DFT results

We ran DD-RSH-CAM on the Clᵢ defect in tetragonal PTO (remark: a lower state may be missing; a charge may not be stable; a further charge may be stable; this method missed its lab check) and found that its highest stable defect charge state is 3 e.

When Sr on C's site in 4H-SiC (P63mc) (on the 2a site with 4 Si neighbours at a mean 1.89 Å) is calculated with HSE06, the highest stable defect charge state is 4 e and the lowest thermodynamically stable charge state is -1 e.

When the Ti_Si defect in tetragonal GeSi₃ (P4̄m2, No. 115) (ordered alloy, Wyckoff position 2g with 2 Si and 2 Ge neighbors at an average distance of 2.38 Å) is calculated with HSE06 (remark: a charge may not be stable; this method missed its lab check), the highest stable defect charge state is 0.00 e and the lowest thermodynamically stable charge state is -1 e.

When interstitial Mo in FeSi-type RuSi (P213) is calculated with HSE06 (remark: a lower state may be missing; a further charge may be stable; a charge may not be stable; this method missed its lab check), the highest stable defect charge state is 3 e.

When the H_S defect in zinc-blende cadmium sulphide is calculated with DD-RSH-CAM (remark: this method missed its lab check), the highest stable defect charge state is 1 e.

When the Pt_Zn defect in B4 zinc oxide is calculated with r²SCAN with HSE06 band edges (remark: a charge may not be stable), the highest stable defect charge state is 3 e.

We ran DD-RSH-CAM on the Nb_In defect in rhombohedral indium gallium zinc oxide (ZnInGaO₄) (R3m, No. 160) (remark: a further charge may be stable) and found that its highest stable defect charge state is 2 e and its lowest thermodynamically stable charge state is 0.00 e.

We ran HSE06 on the H_O defect in tetragonal zirconium dioxide (remark: the carriers may be the host's own; a further charge may be stable; this method missed its lab check) and found that its highest stable defect charge state is 3 e and its lowest thermodynamically stable charge state is -1 e.

We ran DD-RSH-CAM on the Mgᵢ defect in cubic scandia (remark: a lower state may be missing; the carriers may be the host's own; a further charge may be stable; this method missed its lab check) and found that its highest stable defect charge state is 2 e and its lowest thermodynamically stable charge state is 0.00 e.

When the Fᵢ defect in zircon-type hafnium silicate is calculated with DD-RSH-CAM (remark: a lower state may be missing; the guest may have taken a host atom's site; this method missed its lab check), the highest stable defect charge state is 3 e.

When the Nb_In defect in zinc-blende indium arsenide is calculated with HSE06 (remark: a charge may not be stable; this method missed its lab check), the highest stable defect charge state is 2 e.

When the Ti_Al defect in monoclinic GaAl₇N₈ (Cm, No. 8) (atomically ordered alloy, substitution at the 4b Wyckoff site, 4 neighbouring N atoms, average site–N distance 1.89 Å) is calculated with HSE06 (remark: this method missed its lab check), the highest stable defect charge state is 1 e and the lowest thermodynamically stable charge state is -1 e.

We ran r²SCAN with HSE06 band edges on the Hᵢ defect in monoclinic tungsten(VI) oxide (WO₃) (P2₁/c, No. 14) (remark: a lower state may be missing) and found that its highest stable defect charge state is 1 e and its lowest thermodynamically stable charge state is 0.00 e.

We ran DD-RSH-CAM on S on P's site in zinc-blende AlP (F-43m) (remark: a further charge may be stable; this method missed its lab check) and found that its highest stable defect charge state is 1 e and its lowest thermodynamically stable charge state is 0.00 e.

When interstitial F in alpha-Ga2O3 (R-3c) is calculated with HSE06 (remark: a lower state may be missing; a further charge may be stable; this method missed its lab check), the highest stable defect charge state is 3 e and the lowest thermodynamically stable charge state is -1 e.

When the Cu_Ge defect in orthorhombic germanium selenide is calculated with r²SCAN+rVV10 with HSE06 band edges (remark: this method missed its lab check), the highest stable defect charge state is 0.00 e and the lowest thermodynamically stable charge state is -1 e.

We ran HSE06 on the Si_Be defect in bromellite (beryllium oxide) (remark: a further charge may be stable) and found that its highest stable defect charge state is 2 e and its lowest thermodynamically stable charge state is -4 e.

When the Znᵢ defect in w-aluminum nitride is calculated with HSE06 (remark: a lower state may be missing; this method missed its lab check), the highest stable defect charge state is 2 e.

When the Ni_Sc defect in monoclinic ScAl₇N₈ (Cm, No. 8) (alloy with an ordered atomic arrangement) is calculated with HSE06 (remark: this method missed its lab check), the highest stable defect charge state is 1 e and the lowest thermodynamically stable charge state is -2 e.

When the Co_W defect in 2H-tungsten diselenide is calculated with DD-RSH-CAM (remark: this method missed its lab check), the highest stable defect charge state is 0.00 e and the lowest thermodynamically stable charge state is -2 e.

When interstitial Ru in beta-MoSi2 (P6222) is calculated with DD-RSH-CAM (remark: a lower state may be missing; this method missed its lab check), the highest stable defect charge state is 0.00 e and the lowest thermodynamically stable charge state is -2 e.

We ran HSE06 on the Oᵢ defect in h-boron nitride (P6₃/mmc, No. 194) (remark: a further charge may be stable; a lower state may be missing; this method missed its lab check) and found that its highest stable defect charge state is 0.00 e and its lowest thermodynamically stable charge state is -2 e.

We ran r²SCAN with HSE06 band edges on the Bi_Si defect in zinc-blende GeSi (F4̄3m, No. 216) (remark: this method missed its lab check) and found that its highest stable defect charge state is 1 e and its lowest thermodynamically stable charge state is 0.00 e.

We ran r²SCAN with HSE06 band edges on the C_Si defect in sinoite (disilicon dinitride oxide) (remark: a further charge may be stable) and found that its highest stable defect charge state is 0.00 e and its lowest thermodynamically stable charge state is -2 e.

We ran DD-RSH-CAM on interstitial Na in YAl3N4 (Cm) (an ordered alloy) (remark: a lower state may be missing; a further charge may be stable; this method missed its lab check) and found that its highest stable defect charge state is 1 e and its lowest thermodynamically stable charge state is 0.00 e.

We ran HSE06 on the Feᵢ defect in B-tantala (remark: a lower state may be missing; a further charge may be stable; the carriers may be the host's own; a charge may not be stable; this method missed its lab check) and found that its highest stable defect charge state is 6 e.

When a Br-on-As substitution in zinc-blende gallium(III) arsenide is calculated with DD-RSH-CAM (remark: a further charge may be stable), the highest stable defect charge state is 2 e and the lowest thermodynamically stable charge state is 0.00 e.

We ran HSE06 on the Ge_Zr defect in orthorhombic HZO (HfZrO₄) (Cmmm, No. 65) (remark: the carriers may be the host's own; a charge may not be stable) and found that its highest stable defect charge state is 2 e.

We ran HSE06 on As on S's site in 2H-MoS2 (P63/mmc) (remark: not checked against measurements) and found that its highest stable defect charge state is 0.00 e and its lowest thermodynamically stable charge state is -1 e.

We ran DD-RSH-CAM on interstitial Pt in bixbyite In2O3 (Ia-3) (remark: a further charge may be stable; a lower state may be missing; this method missed its lab check) and found that its highest stable defect charge state is 4 e and its lowest thermodynamically stable charge state is 0.00 e.

When the Cuᵢ defect in alpha-quartz germania (P3₁21, No. 152) is calculated with r²SCAN with HSE06 band edges (remark: a lower state may be missing; a further charge may be stable), the highest stable defect charge state is 2 e and the lowest thermodynamically stable charge state is 0.00 e.

We ran dielectric-dependent range-separated hybrid r²SCAN on substitutional defect (NH₂)_S in an unsupported 2H-WS₂ monolayer and found that its most positive thermodynamically stable charge is 1 e and its minimum stable charge state is -1 e.